When CsClF2 (C2/m) is calculated with TASK, the conduction-band effective mass is 2.66 mₑ.
We ran DFT-PBEsol on Ga4HgP4Se (R3m) and found that its conduction-band effective mass is 0.08 mₑ.
We ran DFT-HSE06 on Mg4Ra4SbP3H4 (P3m1) and found that its conduction-band effective mass is 0.38 mₑ.
When LiN3 (C2/m) is calculated with DFT-PBEsol, the conduction-band effective mass is 1.38 mₑ.
When BiCaSbO4 (C2/m) is calculated with mBJ, the conduction-band effective mass is 0.85 mₑ.
We ran DFT-PBEsol on Zr3GeO8 (P-43m) and found that its conduction-band effective mass is 2.05 mₑ.
When ZnSn3O4 (Amm2) is calculated with HISS (remark: doubtful), the conduction-band effective mass is 0.48 mₑ.
We ran DFT-r2SCAN on AlInCu2S2Se2 (C2) and found that its conduction-band effective mass is 0.15 mₑ.
We ran rVV10 on magnesium iodide (P3m1) and found that its conduction-band effective mass is 0.52 mₑ.
We ran DFT-r2SCAN on Y2C3N6 (C2/m) and found that its conduction-band effective mass is 0.80 mₑ.
We ran DFT-PBEsol on lead iron tantalate (I4/m) (remark: not the ground state; doubtful: the gap is so narrow that the bands may be inverted) and found that its conduction-band effective mass is 0.87 mₑ.
We ran DFT-PBEsol on GaB3N4 (P-43m) and found that its conduction-band effective mass is 0.50 mₑ.
When Na2AlScTeSe3 (C2/m) is calculated with DFT-HSE06, the conduction-band effective mass is 0.36 mₑ.
We ran TASK on CuCoS2 (P21/m) (remark: doubtful) and found that its conduction-band effective mass is 0.47 mₑ.
We ran DFT-HSE06 on LaHS2 (P21/m) and found that its conduction-band effective mass is 1.66 mₑ.
We ran revTPSS on MgZn3Ge2Si2O12 (P1) and found that its conduction-band effective mass is 0.35 mₑ.
We ran rev-vdW-DF2 on SnTiZrS6 (P1) and found that its conduction-band effective mass is 0.72 mₑ.
When a freestanding sheet of magnesium tungstate (C2/c) (2-layer) is calculated with rev-vdW-DF2, the conduction-band effective mass is 2.11 mₑ.
When a freestanding sheet of chromium disulfide (R3m) (2-layer) is calculated with DFT (LDA), the conduction-band effective mass is 0.88 mₑ.
When a sheet of Hf3TiS4Se4 (Cm) (1 layer) is calculated with HSE03, the conduction-band effective mass is 0.47 mₑ.
We ran DFT-HSE06 on Cd4Mg2S4TeSe (Cm) and found that its conduction-band effective mass is 0.19 mₑ.
When BiLa2SbO4Te2 (Amm2) is calculated with DFT-PBEsol, the conduction-band effective mass is 0.17 mₑ.
We ran MS-PBEl on InZnCsP2 (C2/m) and found that its conduction-band effective mass is 0.38 mₑ.
We ran rVV10 on boron monoselenide (P-3m1) and found that its conduction-band effective mass is 0.33 mₑ.